Calculated properties

NaAgAl2S4 [I-42m] by r2SCAN meta-GGA => electron effective mass in the ab plane 0.29 mₑ, electron effective mass along the c axis 0.35 mₑ
FrMnCl3 [P63/mmc] by r2SCAN+U+rVV10 => modulus of the Mn atomic spin moment with SO coupling 4.47 μ_B
ordered CaHf0.5Ti0.5O3 [P2_1/c, no. 14] by HSE06 hybrid DFT => calculated band-gap energy 4.6 eV
La8ScMg2 [C2/m, no. 12] by r2SCAN meta-GGA => Drude plasma frequency 2.39 eV, root-mean-square Fermi velocity 2.42 ×10⁵ m/s, interconnect figure of merit ρλ 22.3 ×10⁻¹⁶ Ω m², plasma frequency along the direction where it is lowest 2.02 eV, ω_p,max 2.80 eV, product of bulk resistivity and mean free path (ρ_0λ) along the optimal axis 17.0 ×10⁻¹⁶ Ω m²
ZrGeSeS3 [Cmc2_1, no. 36] by r2SCAN+rVV10 => bulk modulus B_0 32 GPa
La2Co2Te [P6_3/mmc, no. 194] by r2SCAN meta-GGA => number of electrons in occupied 5s states per Te atom 1.6, band center ε_5s − E_F of occupied Te states -11.32 eV, number of electrons in occupied 5p states per Te atom 4.5, band center ε_5p − E_F of occupied Te states -2.96 eV
SrAu9Bi2 [R-3m, no. 166] by r2SCAN meta-GGA => shortest Au–Au bond length 2.81 Å, Au–Bi nearest-neighbor distance 3.25 Å, Sr–Au nearest-neighbor distance 3.27 Å
Cs2GaTiI6 [Immm, no. 71] by r2SCAN+U+rVV10 => average Cs Bader charge 0.85 e, average Ga Bader charge 0.61 e, average Ti Bader charge 1.62 e, average I Bader charge -0.66 e
Ca2Au4Zn3 [Cmce, no. 64] by r2SCAN meta-GGA => product of resistivity and electron mean free path along the least favourable axis 26.0 ×10⁻¹⁶ Ω m²
HfPd9Ag2 [P4/mmm, no. 123] by r2SCAN meta-GGA => V/N 16 Å^3/atom
YMg5In6 [Immm, no. 71] by r2SCAN meta-GGA => heat of formation -0.2 eV per atom
BaMgIn2Ga2 [P-3m1, no. 164] by r2SCAN meta-GGA => average Ba Bader charge 1.20 e, average Mg Bader charge 1.42 e, average In Bader charge -0.58 e, average Ga Bader charge -0.73 e
NaTlHfF6 [P-31c, no. 163] by r2SCAN meta-GGA => Hf–F nearest-neighbor distance 2.01 Å, Na–F nearest-neighbor distance 2.30 Å, Tl–F nearest-neighbor distance 2.81 Å
Ti10Ge3Sb3 [P-62m, no. 189] by r2SCAN meta-GGA => total spin magnetic moment with spin-orbit coupling 1.56 μB per formula unit
Au6Zn2Sn [C2/m, no. 12] by r2SCAN meta-GGA => DOS at the Fermi level (SOC included) 0.30 per eV per atom
CaAg4Au4 [I4/mmm] by r2SCAN meta-GGA => Im ε_inter at ħω = 3 eV 3.9, Im ε_inter at ħω = 5 eV 5.3
FrTl3Cl8 [P-3m1] by r2SCAN+rVV10 => average electron effective mass 0.54 mₑ
NiW3(PO4)6 [P1, no. 1] by r2SCAN+U => effective hole mass along a direction tilted 14° from the normal to the b–c plane 21 mₑ, hole effective mass at 7° from [1−1−1] 35 mₑ
WNi5Zn4 [P4/mmm, no. 123] by r2SCAN meta-GGA => Im ε_inter at ħω = 3 eV 10, Im ε_inter at ħω = 5 eV 9.9
WAs2O8 [C2/m, no. 12] by r2SCAN+rVV10 => density of states effective mass of holes 11 mₑ, VB effective density of states at 300 K 9.7e+20 per cm³, energy separation between the two highest valence bands 0.18 eV
Li2PbMoCl8 [P-1, no. 2] by HSE06 hybrid DFT => calculated band-gap energy 1.5 eV
Rh5Zn6 [Immm, no. 71] by r2SCAN meta-GGA => R at λ = 450 nm 51 %, R at λ = 550 nm 57 %, R at λ = 633 nm 58 %, R at λ = 650 nm 59 %
lead fluoride sulfate [C2/c, no. 15] by r2SCAN shifted to the HSE06 gap => long-wavelength index of refraction 1.88, optical permittivity ε_opt 3.52, refractive index at 589 nm 1.91, double refraction at long wavelengths 0.020, birefringence at a wavelength of 589 nm 0.021, reciprocal dispersive power 37 [measured: refractive index = 1.897 (grandreefite, single crystal, at 589 nm, greatest principal value)]
RhZn3 [P6_3/mmc, no. 194] by r2SCAN meta-GGA => Im ε_inter at ħω = 3 eV 7.1, Im ε_inter at ħω = 5 eV 7.1
Sr3Pb3SnS8 [R-3m] by r2SCAN+rVV10 => m_h* (ab plane) 0.74 mₑ, hole effective mass along c 0.40 mₑ
B [Pnnm] by r2SCAN meta-GGA => n-type DOS effective mass 1.7 mₑ, conduction band effective density of states N_c at 300 K 5.6e+19 per cm³, energy of the next conduction band above the lowest one 0.00 eV, hole effective mass 0.63 mₑ, density of states effective mass of holes 1.8 mₑ, VB effective density of states at 300 K 6.2e+19 per cm³ [measured: B (β-rhombohedral, R-3m): hole mass = 1.8 m_e]
CaPd2GeSi [P4/nmm, no. 129] by r2SCAN meta-GGA => Im ε_inter at ħω = 3 eV 3.7, Im ε_inter at ħω = 5 eV 6.9
La2CoPtC [P4/mmm, no. 123] by r2SCAN meta-GGA => V/N 20 Å^3/atom
MoRh6Ir2 [C2/m, no. 12] by r2SCAN meta-GGA => bulk modulus B_0 304 GPa
BaPt3GeSb [Cmcm, no. 63] by r2SCAN meta-GGA => average Bader volume per Ba atom 28.5 Å³, average Bader volume per Pt atom 28.1 Å³, average Bader volume per Ge atom 15.1 Å³, average Bader volume per Sb atom 22.5 Å³
SrZnBr4 [I4_1/a, no. 88] by r2SCAN+rVV10 => m_h* (ab plane) 1.9 mₑ, hole effective mass along c 17 mₑ
Fe3AgN [Pm-3m, no. 221] by r2SCAN meta-GGA => heat of formation 0.0 eV per atom